Compound	Symmetry	Case	Functional	Static SCPH frequency of the lowest zone-center optical mode at 300 K using an MLIP [cm-1]
SiO2	P6222	temperature: 300	PET-OMAD, anharmonic (SCPH), static frequency at 300 K, on a structure that the potential relaxed and DFT didn't	-47